Computed values

a Si vacancy with added 2 H near the interface of HfO2/SiO2 on Si(001), 3.0 Å into the Si from interface 1, the upper (001) face of Si against SiO2 by HISS (remark: one site in one model; a nearby site is lower; a lower state of another sort isn't counted; not checked against measurements) => total binding energy with respect to 2 isolated H atoms (positive = stable), with the charge state held at +1 6.48 eV, total binding energy with respect to 2 isolated H atoms (positive = stable), with the charge state held at 0 6.70 eV, total binding energy with respect to 2 isolated H atoms (positive = stable), with the charge state held at -1 6.31 eV, E_bind (positive = bound) referenced to 2 H atoms in vacuum, EF = EV of Si 6.48 eV, energy to remove 2 H atoms to the free-atom limit, Fermi level at the Si midgap 6.70 eV, binding energy relative to 2 free H atoms (positive if bound), Fermi level at the CBM of Si 6.31 eV
V_O with 2 added H near the a-HfO2/a-SiO2 interface, 1.5 Å into the amorphous SiO2 from interface 1 by DFT-r2SCAN (remark: one site in one model; the carrier is trapped on other atoms nearby; includes a wider rearrangement of the stack; not checked against measurements) => total energy gain from adding 2 free H atoms, with the Fermi level at the bottom of the conduction band of amorphous HfO2 5.70 eV
V_O with 2 added H near the a-HfO2/a-InGa3Zn2O8 interface, 0.7 Å into the amorphous InGa3Zn2O8 from interface 1 by HISS (remark: one site in one model; not checked against measurements) => total binding energy with respect to 2 isolated H atoms (positive = stable), with the charge state held at 0 3.99 eV
missing oxygen atom with 2 added hydrogen atoms near the interface of o-Hf0.5Zr0.5O2(100) on a-SiO2, 1.9 Å into the amorphous SiO2 from interface 1 by DFT-HSE06 (remark: one site in one model; the defect moves or rebonds away from this site; a nearby site is lower; a lower state of another sort isn't counted; the passivant doesn't stay bonded at the defect; not checked against measurements) => total binding energy with respect to 2 isolated H atoms (positive = stable), with the charge state held at +2 6.77 eV, binding energy (positive if bound) relative to 2 free H atoms (Fermi level at the VBM of orthorhombic Hf0.5Zr0.5O2) 10.60 eV
V_O with 2 added H near the a-La2O3/a-SiO2 interface, 6.0 Å into the amorphous SiO2 from interface 1 by DFT-HSE06 (remark: one site in one model; the passivant doesn't stay bonded at the defect; not checked against measurements) => total binding energy with respect to 2 isolated H atoms (positive = stable), with the charge state held at +2 6.52 eV
a Si vacancy with added 2 H near the interface of Si4O5N2 on Si(001), 3.4 Å into the Si from interface 1 by DFT-r2SCAN (remark: one site in one model; a nearby site is lower; a lower state of another sort isn't counted; a broken-symmetry spin state; not checked against measurements) => total binding energy with respect to 2 isolated H atoms (positive = stable), with the charge state held at 0 6.51 eV, E_bind (positive = bound) referenced to 2 H atoms in vacuum, EF = EV of Si 6.51 eV, energy to remove 2 H atoms to the free-atom limit, Fermi level at the Si midgap 6.51 eV
an O vacancy with added 2 H near the interface of amorphous Al2O3 on amorphous SiO2, 0.5 Å into the amorphous SiO2 from interface 1 by DFT-r2SCAN (remark: one site in one model; a lower state of another sort isn't counted; the passivant doesn't stay bonded at the defect; includes a wider rearrangement of the stack; an unsure charge correction; not checked against measurements) => E_bind(2 H) referenced to free atoms, positive for binding, at EF = EV of a-Al2O3 8.20 eV
regular Si-Si bond + 2 H, near the SiO2/Si0.75Ge0.25(001) interface (Si0.75Ge0.25 strained to Si), 1.6 Å into the Si0.75Ge0.25 from interface 1 by DFT-r2SCAN (remark: one site in one model; the defect moves or rebonds away from this site; its depth differs with its charge; not checked against measurements) => total binding energy with respect to 2 isolated H atoms (positive = stable), with the charge state held at +1 4.94 eV
V_O with 2 added H near the a-La2O3/a-HfO2 interface, 0.5 Å into the amorphous HfO2 from interface 1 by DFT-r2SCAN (remark: one site in one model; a lower structure may be missing; the passivant doesn't stay bonded at the defect; includes a wider rearrangement of the stack; its depth differs with its charge; not checked against measurements) => E_bind(2 H) referenced to free atoms, positive for binding, at EF = EV of a-La2O3 8.77 eV
V_N–2H complex near the interface of Si3N4 on the polar Al0.25Ga0.75N faces, 1.4 Å into the Al0.25Ga0.75N from interface 1, the metal face, (0001), of Al0.25Ga0.75N against Si3N4 by DFT-HSE06 (remark: one site in one model; the passivant doesn't stay bonded at the defect; its depth differs with its charge; not checked against measurements) => total binding energy with respect to 2 isolated H atoms (positive = stable), with the charge state held at +3 7.29 eV, total binding energy with respect to 2 isolated H atoms (positive = stable), with the charge state held at +2 5.66 eV, binding energy relative to 2 free H atoms (positive if bound), Fermi level at the VBM of Al0.25Ga0.75N 7.29 eV, binding energy relative to 2 atomic H (positive if bound), Fermi level at the center of the Al0.25Ga0.75N bandgap 4.87 eV
an O vacancy with added 2 H near the interface of Al2O3 on In0.5Ga0.5As(110), 0.3 Å into the amorphous Al2O3 from interface 1, the upper (110) face of In0.5Ga0.5As against Al2O3 by DFT-r2SCAN (remark: one site in one model; includes a wider rearrangement of the stack; not checked against measurements) => total binding energy with respect to 2 isolated H atoms (positive = stable), with the charge state held at 0 3.16 eV, binding energy relative to 2 free H atoms (positive if bound), Fermi level at the VBM of In0.5Ga0.5As 4.64 eV, binding energy relative to 2 atomic H (positive if bound), Fermi level at the center of the In0.5Ga0.5As bandgap 4.45 eV, binding energy relative to 2 atomic H (positive if bound), EF = E_VBM + Eg of In0.5Ga0.5As 4.26 eV